Simulation summary

Formula; Space group; Theory; Remark; Mixing energy relative to Fr2RbBiF6 and Fr2RbBiH6 in the Fm-3m structure [meV atom⁻¹]
BiF3Fr2H3Rb; Fmm2, No. 42; PET-MAD-S 1.6 (machine-learned potential); doubtful: the cell and its end members may not have kept one structure; 9.003